Calculated properties

compound & system & theory & remark & energy change on moving the solute from a substitutional site in bulk Rh to the segregation site [eV] \\
\hline
S-doped Σ9 (114)[1-10] symmetric tilt grain boundary of fcc Rh & substitutional at a Rh site 0.7 Å from the GB plane, one solute per 1.23 nm² & r2SCAN & this method missed its lab check & -0.69 \\